First-principles data

We ran DFT (PBEsol) on randomly placed Si vacancies in WSi2 (I4/mmm) (5.8 per 100 lattice sites, or 9% of the Si sites) and found that its shortest distance from W to the nearest W is 2.68 Å, its shortest distance from W to the nearest Si is 2.46 Å and its shortest distance from Si to the nearest Si is 2.49 Å.